* Pt6AlGe (space group I-42m): r2SCAN meta-GGA magnitude of CQ(Ge) 32.1 MHz, frequency of the uppermost Ge NQR line 5.36 MHz
* BiSn2Te4 (space group Fdd2): r2SCAN+rVV10 n(Te 5s) per atom summed over filled states 1.8, centroid of the occupied Te 5s PDOS (EF = 0) -10.98 eV, n(Te 5p) per atom summed over filled states 4.3, centroid of the occupied Te 5p PDOS (EF = 0) -2.39 eV
* Rb2CePd3S6 (space group Fmmm): r2SCAN+rVV10 VBM-referenced center of mass of the occupied Pd 4d partial DOS -2.55 eV, n(S 3p) per atom summed over filled states 4.6, VBM-referenced center of mass of the occupied S 3p partial DOS -2.42 eV
* CaRhSi3 (space group I4mm): r2SCAN meta-GGA elastic tensor component C11 136 GPa, elastic tensor component C12 91.9 GPa, elastic tensor component C13 90.1 GPa, elastic tensor component C33 191 GPa, elastic tensor component C44 50.7 GPa, elastic tensor component C66 44.6 GPa
* NbPd5Zn4 (space group P4/mmm): r2SCAN meta-GGA n(Nb 4d) per atom summed over filled states 4.2, centroid of the occupied Nb 4d PDOS (EF = 0) -2.24 eV, n(Pd 4d) per atom summed over filled states 9.5, centroid of the occupied Pd 4d PDOS (EF = 0) -3.43 eV, n(Zn 3d) per atom summed over filled states 10, centroid of the occupied Zn 3d PDOS (EF = 0) -7.50 eV
* Mg3AgAu5 (space group P63/mcm): r2SCAN meta-GGA shortest Mg–Au bond length 2.67 Å, nearest-neighbour spacing d(Ag–Ag) 2.83 Å, nearest-neighbour spacing d(Au–Au) 2.83 Å
* CrRh5Cu2 (space group I4/mmm): r2SCAN meta-GGA reflectance dip wavelength 400 nm, dip reflectivity R_dip 67 %
* Y3Rh2 (space group R-3): r2SCAN meta-GGA elastic tensor component C15 0.3 GPa